Computed values

HSE06 on r2SCAN geometries gives a Zn atom (neighbours O at 1.94, 1.96 and 2.00 Å; H at 1.62 Å; nearest metal Zn at 3.11 Å; 1.62 Å from the defect) at interstitial H (charge -1; as H on metal; nearest metals Zn at 1.6 Å, Zn at 1.9 Å, In at 2.2 Å, Zn at 3.0 Å and Zn at 3.1 Å) in amorphous In-Zn-O with In:Zn = 1:3 (remark: such values missed their lab check; a learned potential made the glass; usually not the lowest form at this charge) a ⁶⁷Zn NMR quadrupolar coupling parameter C_Q of -7.6 MHz and a quadrupolar asymmetry parameter η$_Q$ of 0.83.
r2SCAN+rVV10 predicts that an Al atom (bonded to 3 Cl, and to 2 O of the surface) of intact adsorbed AlCl3 on hydroxylated monoclinic ZrO2(-111), with 4.5 bridging OH per nm² (coverage 0.75 per nm²) (remark: a bond of the surface opens) has a shortest Al–Cl bond length of 2.19 Å, a length of the longest aluminum–chlorine bond of 2.28 Å, a shortest Al–O_surf bond distance of 1.80 Å, a d$_{max}$(Al–O_surf) of 1.91 Å and a height h above the top non-H atom of the adsorbate-free slab of 1.1 Å.